First-principles data

tetragonal Ag2 As1 In1 S4 (space group I-4) | r2SCAN meta-GGA | volume 25 Å³/atom